Calculated properties

F-decorated dangling bond on an As atom bonded to two Ga and one In near the interface between Al2O3 and the In0.5Ga0.5As(110) substrate, 0.6 Å beneath interface 1 in In0.5Ga0.5As, upper (110) In0.5Ga0.5As–Al2O3 interface; hybrid DFT (HSE06) (remark: one site in one model; one charge is only metastable; a lower structure may be missing; the passivant doesn't stay bonded at the defect; the defect moves or rebonds away from this site; this method missed its lab check); thermodynamic charge-state transition energy (-1/-2) from the valence band top of In0.5Ga0.5As: -0.06 eV